Within DFT (PBEsol), Ni3Pt4Ru in #139 is found to have a ΔHf of 0.0 eV atom⁻¹. Within DFT (PBEsol), ZnCdBeSe3 in #44 (uniaxial ε_[010] = -3.6%, ε⊥ = 0) is found to have an E_strained − E_unstrained of 10.26 meV per atom and a longitudinal stress in uniaxial tension (+) or compression (−) of -4.090 GPa. ScSb3Se4Te2 in #8 (uniaxial ε_[010] = -3%, ε⊥ = 0) was studied in rev-vdW-DF2 (remark: doubtful: the gap is so narrow that the bands may be inverted), where its electron effective mass equals 0.28 m_e. Within PET-OMAD-S (machine-learned potential), Sr2PtAuIn12 in I4/mmm is found to have a c44 of 16.11 GPa, a Poisson's ratio (Hill) of 0.355, a speed of sound (longitudinal, polycrystalline) of 3.016 km/s, a shear sound speed (polycrystalline) of 1.431 km/s and an elastic-constant Debye temperature TD of 162.0 K. Within HSE06 hybrid DFT, Ga2Se3S2 in #8 is found to have a theoretical Eg (direct) of 2.852 eV, an arithmetic mean of the Voigt and Reuss shear moduli of 19.53 GPa, a Young's modulus (Voigt–Reuss–Hill average) of 40.92 GPa, a Poisson's ratio (Hill) of 0.048, a speed of sound (longitudinal, polycrystalline) of 3.098 km/s and a shear sound speed (polycrystalline) of 2.135 km/s. YZn2Al in P63/mmc was studied in PET-MAD-S 1.6 (machine-learned potential), where its cell volume per atom equals 19 A^3/atom. Within PET-OMat-S (machine-learned potential), PbW3 in #223 (+1.5% biaxial (111) strain at constant perpendicular cell length) is found to have an E_strained − E_unstrained of 11.24 meV per atom and a ⟨σ∥⟩ (tension positive) of 6.535 GPa. TaCo6Si4 in #187 was studied in PET-OMat-S (machine-learned potential), where its bulk modulus B equals 217 GPa. Cr3B4 in Immm (-0.8% uniaxial strain along [001]) was studied in v2-sregTM, where its DOS near EF (about ±0.2 eV) equals 0.645 states/eV per atom. Within SevenNet-l3i5 (machine-learned potential), NiCo2W in #119 is found to have an arithmetic mean of the Voigt and Reuss shear moduli of 98.80 GPa, a Young's modulus (Voigt–Reuss–Hill average) of 264.4 GPa, a c11 of 329.3 GPa, a c12 of 270.7 GPa, a c13 of 219.1 GPa and a c33 of 373.1 GPa. Within GLLB-SC, SiGeO4 in #82 (under +3.6% shear between [100] and [001]) (remark: doubtful) is found to have a hole effective mass (harmonic mean over directions) of 7.619 m_e. Cd3Zn2S3Te2 in #160 was studied in DFT (PBEsol), where its cell volume per atom equals 26 A^3/atom. Within PET-OMAD-S (machine-learned potential), In4Ca4AsP3 in #6 is found to have a min. optical phonon freq. at Γ (imag. as negative) of 38.35 cm^-1. Within r2SCAN meta-GGA, MgAuAg in I4mm is found to have a cell volume per atom of 18 A^3/atom. Zn5CdSe4Te2 in #157 (using the MgZn5Se4Te2 cell parameters) was studied in HSE06 hybrid DFT, where its theoretical bandgap energy equals 1.9 eV. CaSrB4C4 in #124 was studied in r2SCAN meta-GGA, where its ΔHf equals -0.4 eV atom⁻¹.